DFT results

[DFT-PBEsol] Ir6Cu3MgZn2 (Cmm2) (remark: doubtful: it relaxed to a cell whose proportions differ from the given one's by over 8%): bulk modulus = 199 GPa
[PET-OMat-S (machine-learned potential)] Hf2ZrAgN (P4/mmm): bulk modulus = 156 GPa
[DFT-PBEsol] Ti2MoRu (P4/mmm): bulk modulus = 209 GPa
[SevenNet-0 (machine-learned potential)] Mg2ZnCu3 (R-3m): bulk modulus = 87 GPa
[DFT-PBEsol] ZrCr2Mn (F-43m): bulk modulus = 208 GPa
[rVV10] In2SnSi3O11 (P1): bulk modulus = 57 GPa
[DFT-r2SCAN] CuSnBi (F-43m): bulk modulus = 67 GPa
[DFT-HSE06] In2AlNAs2 (I-4m2): bulk modulus = 83 GPa
[DFT (LDA)] Al2AsSb (P-4m2): bulk modulus = 64 GPa
[DFT-PBEsol] Ta2V3Ni (R-3m): bulk modulus = 219 GPa
[PET-MAD-S 1.6 (machine-learned potential)] HfIn2 (P4/mmm): bulk modulus = 75 GPa
[PET-OMAD-S (machine-learned potential)] ordered GaSe0.75S1.25 (P1): bulk modulus = 26 GPa
[PET-OMat-S (machine-learned potential)] Sr2Ni3 (Immm): bulk modulus = 51 GPa
[rVV10] SnPbSi2Te6 (P312): bulk modulus = 25 GPa
[DFT-PBEsol] ordered ZnSe0.75Te0.25 (Cm): bulk modulus = 60 GPa
[HISS] NaBVO4 (I-4): bulk modulus = 80 GPa